Simulation summary

crystal & symmetry & method & remark & average electron effective mass [mₑ] \\
\hline
Mg2CdSn2Te5 & R3m & HISS & - & 0.55 \\
CsSr2O6I & R3 & BLYP+D3(BJ) & - & 0.83 \\
trigonal ZrSrP2O8 & P-3 & HISS+SOC & - & 0.80 \\
monoclinic GaSc3Se4Te2 & C2 & HSE12s & - & 0.27 \\
monoclinic Cd2Sn2SeTe3 & Pm & PBEsol & doubtful & 0.22 \\
Cu2ZnI4 & P-42m & LDA & doubtful & 0.22 \\
monoclinic ZrSn2F8 & C2/m & rVV10 & doubtful & 1.20 \\
monoclinic In2NaRbBr4 & P2/m & r2SCAN & doubtful & 0.43 \\
tetragonal calcium silicon nitride & I-42d & LDA & - & 1.35 \\
trigonal Zn7CaO8 & P3m1 & PBEsol & - & 0.18 \\
cubic FeNbP & F-43m & revTPSS & - & 0.28 \\
tetragonal GaAgGeSe4 & I-4 & r2SCAN & - & 0.18 \\
trigonal SnCs2H6 & P-3m1 & r2SCAN & - & 0.40 \\
tetragonal titanium orthosilicate & I-4 & PBEsol & doubtful & 3.52 \\
cubic HgBaNaSb & F-43m & PBEsol & - & 0.18 \\
monoclinic Ga2S5 & C2/m & rMGGAC & - & 0.41 \\